DFT results

TiTeSe (P3m1) by rev-vdW-DF2 => mean atomic volume 24 Å^3/atom